First-principles data

Li6HgAg (P4/mmm, tetragonal) was studied in PBE+D3 (remark: doubtful: it includes the strain energy of another functional's geometry), where its energy of mixing from HgLi3 and AgLi3 in the Fm-3m structure equals 3.316 meV/atom. Within DFT (PBEsol), the (110) surface of stishovite (SiO2) (P42/mnm) (14.8 Å film) is found to have an ionization energy of 7.91 eV. In experiments on SiO2 (amorphous), the ionisation energy is 9.4 eV. A neutral missing oxygen atom in MgO (Fm-3m, cubic) (54-atom supercell) was studied in r2SCAN meta-GGA, where its mean outward shift of the defect site's first shell of neighbours equals 0.012 Å and its largest shift of a host atom equals 0.012 Å. A zirconium-for-calcium substitution in CaB3C3 (R3m, rhombohedral) (1 out of 4) was studied in DFT (PBEsol), where its mean distance from the doped site to its 12 nearest neighbours equals 2.578 Å and its change in volume per atom equals -3.540 %. Sn3SiGe4 (P-43m) was studied in DFT-LDA (remark: doubtful: the gap is so narrow that the bands may be crossed or inverted), where its calculated band gap equals 0.06 eV. Within DFT (PBEsol), the (001) surface plane of Zr2N (P4_2/mnm, tetragonal) (d_slab = 4.9 Å) is found to have a work function of 3.43 eV. The (11-20) surface plane of Ge5Si2C3 (R3m, rhombohedral) (d_slab = 3.5 Å) was studied in PET-OMat-S (machine-learned potential), where its surface energy equals 0.51 J/m2. Within RPBE, Nb3ZrPb2Ba2O12 (I4mm, tetragonal) is found to have a calculated band gap of 0.00 eV.